Simulation summary

Crystal & Space group & Case & Method & Remark & Result \\
\hline
Ge1 Sc2 Se2 Te2 & R3m & under 3 GPa & PBE+D3(BJ) & - & electronic DOS in a window of about ±0.2 eV centered on the Fermi energy 0.874 states/eV per atom \\
Hg1 Pd1 & P4/mmm & at the lattice parameters of PdZn & DFT-PBEsol & - & electronic DOS in a window of about ±0.2 eV centered on the Fermi energy 0.295 states/eV per atom; average vF 9.185 10⁵ m/s; directionally averaged bare plasma frequency 8.024 eV; ħω_p,ab 7.380 eV; intraband plasma frequency ωp (E ∥ c) 9.177 eV; ρ0λ averaged over transport directions 9.177 10⁻¹⁶ Ω m² \\
Pt1 Te4 V1 & P-3m1 & - & DFT-PBEsol & - & electronic DOS in a window of about ±0.2 eV centered on the Fermi energy 0.618 states/eV per atom; spin polarisation in the vicinity of the Fermi level 65.66 %; maximum local spin moment 1.675 μ_B \\
Co2 In1 Li1 O4 & C2/m & at the lattice parameters of LiAgCo2O4 & DFT-PBEsol & - & electronic DOS in a window of about ±0.2 eV centered on the Fermi energy 0.472 states/eV per atom; spin polarisation in the vicinity of the Fermi level -99.92 %; maximum local spin moment 2.512 μ_B \\
double perovskite Sr2VMoO6 & - & - & LAK & not the ground state; doubtful & electronic DOS in a window of about ±0.2 eV centered on the Fermi energy 0.364 states/eV per atom \\
B1 gallium(III) arsenide & - & - & PBE+D3(BJ) & - & electronic DOS in a window of about ±0.2 eV centered on the Fermi energy 0.549 states/eV per atom; average vF 9.668 10⁵ m/s \\
Co6 Ta1 W1 & P-6m2 & - & WC & - & electronic DOS in a window of about ±0.2 eV centered on the Fermi energy 0.972 states/eV per atom \\
hexagonal MnNiGe & P63/mmc & - & DFT (r2SCAN) & - & electronic DOS in a window of about ±0.2 eV centered on the Fermi energy 0.561 states/eV per atom; spin polarisation in the vicinity of the Fermi level -45.15 %; maximum local spin moment 3.607 μ_B \\